Compound	Space group	Theory	Result
triclinic C<sub>21</sub>H<sub>14</sub>BrNO	P-1	r2SCAN+rVV10	per-atom electron population of the occupied N(2p) states 3.6; VBM-referenced center of mass of the occupied N 2p partial DOS -3.74 eV; per-atom electron population of the occupied Br(4p) states 5.0; VBM-referenced center of mass of the occupied Br 4p partial DOS -3.29 eV
tetragonal Ca2 K2 P1 Sb1	P4mm	r2SCAN+rVV10	per-atom electron population of the occupied K(3p) states 6.0; VBM-referenced center of mass of the occupied K 3p partial DOS -14.34 eV; per-atom electron population of the occupied Sb(5s) states 1.8; VBM-referenced center of mass of the occupied Sb 5s partial DOS -7.48 eV; per-atom electron population of the occupied Sb(5p) states 4.9; VBM-referenced center of mass of the occupied Sb 5p partial DOS -0.52 eV
Sc2CuAl3	Pmm2	r2SCAN	per-atom electron population of the occupied Sc(3d) states 1.9; DOS-weighted average of E − E<sub>F</sub> over occupied Sc 3d states -1.68 eV; per-atom electron population of the occupied Cu(3d) states 9.7; DOS-weighted average of E − E<sub>F</sub> over occupied Cu 3d states -3.24 eV; per-atom electron population of the occupied Al(3p) states 2.5; DOS-weighted average of E − E<sub>F</sub> over occupied Al 3p states -2.80 eV
tetragonal Ag1 F4 Pt1	I4/mcm	r2SCAN	per-atom electron population of the occupied Ag(4d) states 9.9; VBM-referenced center of mass of the occupied Ag 4d partial DOS -0.89 eV; per-atom electron population of the occupied Pt(5d) states 7.8; VBM-referenced center of mass of the occupied Pt 5d partial DOS -2.78 eV; per-atom electron population of the occupied F(2p) states 5.6; VBM-referenced center of mass of the occupied F 2p partial DOS -4.71 eV
tetragonal Mo1 O6 Sc1 Sn1	P4<sub>2</sub>nm	r2SCAN+U	per-atom electron population of the occupied Sc(3d) states 1.1; VBM-referenced center of mass of the occupied Sc 3d partial DOS -3.41 eV; per-atom electron population of the occupied Sn(5s) states 0.6; VBM-referenced center of mass of the occupied Sn 5s partial DOS -6.97 eV; per-atom electron population of the occupied Sn(5p) states 0.8; VBM-referenced center of mass of the occupied Sn 5p partial DOS -4.69 eV
monoclinic Ag1 Cs2 Se8 U3	Cm	r2SCAN+rVV10	per-atom electron population of the occupied Cs(5p) states 6.0; DOS-weighted average of E − E<sub>F</sub> over occupied Cs 5p states -8.71 eV; per-atom electron population of the occupied Ag(4d) states 9.8; DOS-weighted average of E − E<sub>F</sub> over occupied Ag 4d states -3.47 eV; per-atom electron population of the occupied U(6d) states 2.4; per-atom electron population of the occupied U(5f) states 2.9
rhombohedral Cd3 F12 Rb2 Zn1	R-3m	r2SCAN	per-atom electron population of the occupied F(2p) states 5.7; DOS-weighted average of E − E<sub>F</sub> over occupied F 2p states -1.97 eV
orthorhombic Fe6 Ga6 La1	Immm	r2SCAN	per-atom electron population of the occupied La(5d) states 2.7; DOS-weighted average of E − E<sub>F</sub> over occupied La 5d states -2.71 eV; per-atom electron population of the occupied La(4f) states 0.2; DOS-weighted average of E − E<sub>F</sub> over occupied La 4f states -1.74 eV; per-atom electron population of the occupied Fe(3d) states 6.7; DOS-weighted average of E − E<sub>F</sub> over occupied Fe 3d states -2.46 eV
orthorhombic Ca3 Cu4 Sn4	Immm	r2SCAN	per-atom electron population of the occupied Cu(3d) states 9.8; DOS-weighted average of E − E<sub>F</sub> over occupied Cu 3d states -2.88 eV; per-atom electron population of the occupied Sn(5s) states 1.6; DOS-weighted average of E − E<sub>F</sub> over occupied Sn 5s states -7.32 eV; per-atom electron population of the occupied Sn(5p) states 3.6; DOS-weighted average of E − E<sub>F</sub> over occupied Sn 5p states -2.19 eV
orthorhombic Co5 Ga7 Zr1	Imm2	r2SCAN	per-atom electron population of the occupied Ga(4p) states 2.3; DOS-weighted average of E − E<sub>F</sub> over occupied Ga 4p states -4.28 eV
tetragonal Ca1 Ge2 Pt1 Si1	I4mm	r2SCAN	per-atom electron population of the occupied Pt(5d) states 9.0; DOS-weighted average of E − E<sub>F</sub> over occupied Pt 5d states -4.36 eV; per-atom electron population of the occupied Ge(4s) states 1.5; DOS-weighted average of E − E<sub>F</sub> over occupied Ge 4s states -8.58 eV; per-atom electron population of the occupied Ge(4p) states 2.9; DOS-weighted average of E − E<sub>F</sub> over occupied Ge 4p states -3.97 eV
tetragonal As4 La2 Mg1 Rh3	P-4m2	r2SCAN	per-atom electron population of the occupied La(5d) states 2.2; DOS-weighted average of E − E<sub>F</sub> over occupied La 5d states -2.77 eV; per-atom electron population of the occupied La(4f) states 0.2; DOS-weighted average of E − E<sub>F</sub> over occupied La 4f states -1.79 eV; per-atom electron population of the occupied Rh(4d) states 8.4; DOS-weighted average of E − E<sub>F</sub> over occupied Rh 4d states -2.66 eV
CaMg4Zn2	Cmmm	r2SCAN	per-atom electron population of the occupied Zn(3d) states 10; DOS-weighted average of E − E<sub>F</sub> over occupied Zn 3d states -7.43 eV
rhombohedral Ir4 La8 Rh1	R-3m	r2SCAN	per-atom electron population of the occupied La(5d) states 2.0; DOS-weighted average of E − E<sub>F</sub> over occupied La 5d states -2.23 eV; per-atom electron population of the occupied La(4f) states 0.2; DOS-weighted average of E − E<sub>F</sub> over occupied La 4f states -2.15 eV; per-atom electron population of the occupied Rh(4d) states 8.4; DOS-weighted average of E − E<sub>F</sub> over occupied Rh 4d states -2.11 eV
monoclinic Cr3 Mn1 V6	P2<sub>1</sub>/m	r2SCAN	per-atom electron population of the occupied V(3d) states 4.0; DOS-weighted average of E − E<sub>F</sub> over occupied V 3d states -1.55 eV; per-atom electron population of the occupied Cr(3d) states 5.2; DOS-weighted average of E − E<sub>F</sub> over occupied Cr 3d states -1.64 eV; per-atom electron population of the occupied Mn(3d) states 5.9; DOS-weighted average of E − E<sub>F</sub> over occupied Mn 3d states -2.12 eV
monoclinic Bi1 Cs1 Sn1 Te3	P2<sub>1</sub>/m	r2SCAN+rVV10	per-atom electron population of the occupied Cs(5p) states 6.0; VBM-referenced center of mass of the occupied Cs 5p partial DOS -9.06 eV; per-atom electron population of the occupied Bi(6s) states 2.0; VBM-referenced center of mass of the occupied Bi 6s partial DOS -10.70 eV; per-atom electron population of the occupied Bi(6p) states 2.5; per-atom electron population of the occupied Sn(5s) states 1.7